DFT results

Co substituting for Si at the coincidence interface of tetragonal MoSi2(110) with Ti-terminated TiN(111), most stable site, one solute atom per 0.71 nm², matched at 4:9 surface cells, rotated by 0.1°, TiN strained by 0.9% and 0.6% by DFT-r2SCAN (remark: an idealized interface, with no sites tried inside the TiN) -> Voronoi volume of the Co solute 14.0 Å³